| Compound | Case | Method | Remark | Result |
|---|---|---|---|---|
| Si(100)-(2×1):H,OH with one of each on every dimer and all OH along the same edge of the row | C atom (in C5H8O2; bonded to H and 2 C) of reacted acetylacetone (enol) (inserted into a surface Si-Si bond), surface concentration Γ = 0.85 nm⁻² | r2SCAN on r2SCAN+rVV10 geometries | other products may be lower | ground-state partial charge on C from Bader analysis 0.15 e; Bader atomic charge q(C) in the core-hole final state, hole charge counted -1.24 e; Bader electrons gained by the adsorbate upon core-hole creation (overestimates the charge transfer) 0.21 |
| diamond(100)-(2×1), with one H on each dimer atom | surface C atom (bonded to H and 3 C; level with the surface's top heavy atom; one of 16 alike) | r2SCAN on r2SCAN+rVV10 geometries | - | ground-state partial charge on C from Bader analysis -0.01 e; Bader atomic charge q(C) in the core-hole final state, hole charge counted -0.98 e |
| clean RuAl(110) surface | C atom (in C2H5; bonded to 2 H and C, and to 2 Ru of the surface; one of 2 alike) of reacted GaEt3 (split into C2H5Ga (on Al and Ru) and 2 × C2H5 (on Ru)), surface concentration Γ = 1.00 nm⁻² | r2SCAN on r2SCAN+rVV10 geometries | other products may be lower | ground-state partial charge on C from Bader analysis -0.39 e; Bader atomic charge q(C) in the core-hole final state, hole charge counted -1.17 e; Bader electrons gained by the adsorbate upon core-hole creation (overestimates the charge transfer) 0.80 |
| bare Ir(111) | C atom (bonded to H and 2 C, and to Ir of the surface; one of 2 alike) of intact adsorbed pyrrole, coverage 0.98 per nm² | r2SCAN on r2SCAN+rVV10 geometries | - | ground-state partial charge on C from Bader analysis -0.05 e; Bader atomic charge q(C) in the core-hole final state, hole charge counted -1.14 e; Bader electrons gained by the adsorbate upon core-hole creation (overestimates the charge transfer) 0.86 |
| hydroxylated (0001) surface of α-Al2O3 with a bridging OH density of 15.3 nm⁻² | C atom (in C3H7AlO; bonded to 3 H and C; one of 2 alike) of the adsorbed product of the step O-H* + O-AlMe(OiPr)* → (O)2Al(OiPr)* + CH4 (earlier: AlMe2(OiPr) monomer binds at O-H and loses Me as CH4), surface concentration Γ = 0.73 nm⁻² | r2SCAN on r2SCAN+rVV10 geometries | the product may have lower forms | ground-state partial charge on C from Bader analysis 0.05 e; Bader atomic charge q(C) in the core-hole final state, hole charge counted -1.10 e; Bader electrons gained by the adsorbate upon core-hole creation (overestimates the charge transfer) 0.06; difference between the highest and lowest initial-state C 1s shifts of like atoms 0.09 eV |
| CoSi2(111) without adsorbates, its outer trilayer consisting of one Co plane between two Si planes | C atom (bonded to 2 H, N and C; one of 4 alike) of intact adsorbed Hf(NEtMe)4, surface concentration Γ = 0.91 nm⁻² | r2SCAN on r2SCAN+rVV10 geometries | the hole is probably overscreened in this small cell; a charge-transfer final state, so the main line may lie higher | Bader atomic charge q(C) in the core-hole final state, hole charge counted -0.70 e; Bader electrons gained by the adsorbate upon core-hole creation (overestimates the charge transfer) 0.62 |
| amorphous SiO2 with 4.1 Si-CH3 groups/nm² | C atom (in a molecule with no bond to the surface; bonded to 2 H, N and C) of intact adsorbed (3-aminopropyl)triethoxysilane, surface concentration Γ = 0.69 nm⁻² | r2SCAN on r2SCAN+rVV10 geometries | one small patch, and a learned potential made the glass | ground-state partial charge on C from Bader analysis 0.44 e; Bader atomic charge q(C) in the core-hole final state, hole charge counted -0.74 e; Bader electrons gained by the adsorbate upon core-hole creation (overestimates the charge transfer) 0.06 |
| (0001) surface of ruthenium with every fcc hollow occupied by one hydrogen atom | C atom (bonded to 3 H and N; one of 2 alike) of intact adsorbed 1,3-dimethylimidazol-2-ylidene, surface concentration Γ = 0.99 nm⁻² | r2SCAN on r2SCAN+rVV10 geometries | at best metastable, as a reacted form is lower | ground-state partial charge on C from Bader analysis 0.36 e |
| clean a-InGaZnO4 slab | C atom (bonded to H, 2 C and Ru; one of 10 alike) of intact adsorbed RuCp2, surface concentration Γ = 0.86 nm⁻² | r2SCAN on r2SCAN+rVV10 geometries | one small patch, and a learned potential made the glass; a bond of the surface opens | ground-state partial charge on C from Bader analysis -0.10 e; Bader atomic charge q(C) in the core-hole final state, hole charge counted -1.23 e; Bader electrons gained by the adsorbate upon core-hole creation (overestimates the charge transfer) 0.15; difference between the highest and lowest initial-state C 1s shifts of like atoms 0.36 eV |
| bare NiAl(110) | C atom (bonded to 2 Ni and 3 Al of the surface) of reacted CF (split into C (on Al and Ni) and F (on Al)), coverage 1.08 per nm² | r2SCAN on r2SCAN+rVV10 geometries | other products may be lower | ground-state partial charge on C from Bader analysis -1.85 e; Bader atomic charge q(C) in the core-hole final state, hole charge counted -1.86 e; Bader electrons gained by the adsorbate upon core-hole creation (overestimates the charge transfer) 1.02 |
| hydroxylated monoclinic HfO2(-111), with 2.3 terminal OH and 2.3 bridging OH per nm² | C atom (in C9H17HfN2O3; bonded to H, 2 C and Hf; one of 5 alike) of the adsorbed product of the step O-Hf(C5H5)(NMe2)2* + O3 → O-Hf(C5H5)(NMe2)(NMeCH2-OOOH)* (earlier: HfCp(NMe2)3 binds at O-H and loses NMe2 as HNMe2), coverage 0.76 per nm² | r2SCAN on r2SCAN+rVV10 geometries | the product may have lower forms | ground-state partial charge on C from Bader analysis -0.20 e; Bader atomic charge q(C) in the core-hole final state, hole charge counted -1.28 e; Bader electrons gained by the adsorbate upon core-hole creation (overestimates the charge transfer) 0.19; difference between the highest and lowest initial-state C 1s shifts of like atoms 0.15 eV |
| pristine Cu(100) | C atom (in C2H6N; bonded to 3 H and N; one of 2 alike) of the adsorbed product of the step SiMe3(NMe2) → SiMe3* + NMe2*, surface concentration Γ = 0.99 nm⁻² | r2SCAN on r2SCAN+rVV10 geometries | the product may have lower forms | ground-state partial charge on C from Bader analysis 0.36 e; Bader atomic charge q(C) in the core-hole final state, hole charge counted -0.76 e; Bader electrons gained by the adsorbate upon core-hole creation (overestimates the charge transfer) 0.54 |
| clean AlN(10-10) surface | C atom (bonded to 3 H and Si; one of 3 alike) of intact adsorbed SiMe3Cl, surface concentration Γ = 1.08 nm⁻² | r2SCAN on r2SCAN+rVV10 geometries | at best metastable, as a reacted form is lower | ground-state partial charge on C from Bader analysis -0.81 e; Bader atomic charge q(C) in the core-hole final state, hole charge counted -1.46 e; Bader electrons gained by the adsorbate upon core-hole creation (overestimates the charge transfer) 0.10; difference between the highest and lowest initial-state C 1s shifts of like atoms 0.34 eV |
| bare NiSi (010) substrate (Pnma axes, b < a, c) | C atom (bonded to H and 2 C, and to Si of the surface) of intact adsorbed MgCp2, surface concentration Γ = 0.89 nm⁻² | r2SCAN on r2SCAN+rVV10 geometries | the thin slab distorts; the surface is metastable, as it has a lower form; partly dissociated, with a bond stretched by over 18%; at best metastable, as a reacted form is lower | ground-state partial charge on C from Bader analysis -0.58 e; Bader atomic charge q(C) in the core-hole final state, hole charge counted -1.40 e; Bader electrons gained by the adsorbate upon core-hole creation (overestimates the charge transfer) 0.62 |
| pristine W(110) | C atom (bonded to H, N and C, and to 2 W of the surface) of intact adsorbed pyridine, surface concentration Γ = 0.88 nm⁻² | r2SCAN on r2SCAN+rVV10 geometries | - | ground-state partial charge on C from Bader analysis 0.08 e; Bader atomic charge q(C) in the core-hole final state, hole charge counted -0.87 e; Bader electrons gained by the adsorbate upon core-hole creation (overestimates the charge transfer) 0.80 |
| Ti3AlC(001)/m-HfO2(001)/Ti3AlC(001) stack | C atom (bonded to 6 Ti at 2.02 to 2.15 Å; 2.0 Å into the electrode from the electrode's outer plane) in a stack | DFT (r2SCAN) | one small model of the interface; the stack's own moments are left out | Bader partial charge q of carbon (ground state) -2.30 e |
| β-Si3N4(0001) termination carrying 6.0 NH2 + 6.0 NH per nm² | C atom (in C4H12NSi; bonded to 3 H and N; one of 2 alike) of the adsorbed product of the step N-H* + SiMe2(NMe2)2 → N-SiMe2(NMe2)* + HNMe2, surface concentration Γ = 0.67 nm⁻² | r2SCAN on r2SCAN+rVV10 geometries | the product may have lower forms | ground-state partial charge on C from Bader analysis 0.37 e; Bader atomic charge q(C) in the core-hole final state, hole charge counted -0.77 e; Bader electrons gained by the adsorbate upon core-hole creation (overestimates the charge transfer) 0.09; difference between the highest and lowest initial-state C 1s shifts of like atoms 0.12 eV |
| pristine Mo(110) | C atom (in C2H6In; bonded to 3 H and In, and to Mo of the surface) of the adsorbed product of the step InMe3 → InMe2* + Me*, surface concentration Γ = 0.89 nm⁻² | r2SCAN on r2SCAN+rVV10 geometries | the product may have lower forms | ground-state partial charge on C from Bader analysis -0.49 e; Bader atomic charge q(C) in the core-hole final state, hole charge counted -1.26 e; Bader electrons gained by the adsorbate upon core-hole creation (overestimates the charge transfer) 0.68 |
| gaseous 2-butyne | C atom (bonded to 3 H and C; one of 2 alike), free molecule | r2SCAN on r2SCAN+rVV10 geometries | - | ground-state partial charge on C from Bader analysis 0.14 e; Bader atomic charge q(C) in the core-hole final state, hole charge counted -1.10 e |
| clean TiN(100) surface | C atom (bonded to 2 H and 2 C) of intact adsorbed Si(nPr)Cl3, surface concentration Γ = 0.86 nm⁻² | r2SCAN on r2SCAN+rVV10 geometries | at best metastable, as a reacted form is lower; a bond of the surface opens; the hole is probably overscreened in this small cell | Bader atomic charge q(C) in the core-hole final state, hole charge counted -1.10 e; Bader electrons gained by the adsorbate upon core-hole creation (overestimates the charge transfer) 0.40 |
| hydroxylated monoclinic ZrO2(-111), with 4.5 bridging OH per nm² | C atom (in C6H5S; bonded to 2 C and S) of reacted PhSH (split into C6H5S (on Zr) and H (on O)), coverage 0.75 per nm² | r2SCAN on r2SCAN+rVV10 geometries | other products may be lower | ground-state partial charge on C from Bader analysis -0.20 e; Bader atomic charge q(C) in the core-hole final state, hole charge counted -1.22 e; Bader electrons gained by the adsorbate upon core-hole creation (overestimates the charge transfer) 0.17 |
| (100)-oriented Si0.5Ge0.5 with a bare surface (tilted dimers, p(2×2) superstructure) | C atom (in CH3; bonded to 3 H, and to Si of the surface) of reacted AlMe3 (split into C2H6Al (on Ge and Si) and CH3 (on Si)), surface concentration Γ = 0.82 nm⁻² | r2SCAN on r2SCAN+rVV10 geometries | one random arrangement of the alloy; other products may be lower | ground-state partial charge on C from Bader analysis -0.69 e; Bader atomic charge q(C) in the core-hole final state, hole charge counted -1.39 e; Bader electrons gained by the adsorbate upon core-hole creation (overestimates the charge transfer) 0.25 |
| gaseous 1-isopropylcyclopentadiene (iPrCpH) | C atom (bonded to H and 3 C), free molecule | r2SCAN on r2SCAN+rVV10 geometries | - | ground-state partial charge on C from Bader analysis 0.09 e; Bader atomic charge q(C) in the core-hole final state, hole charge counted -1.07 e |
| 4H-SiC | W in an interstitial position, 4H structure, net charge +2 | DFT (r2SCAN) | - | Bader charge of one C atom 2.4 Å from the defect center -2.59 e; mean QTAIM charge q(Si) of 2 atoms 2.5 Å from the centre of the defect 2.71 e; Bader charge of one Si atom 2.7 Å from the defect center 2.74 e; mean QTAIM charge q(Si) of 2 atoms 3.6 Å from the centre of the defect 2.74 e; Bader charge of one C atom 3.6 Å from the defect center -2.73 e |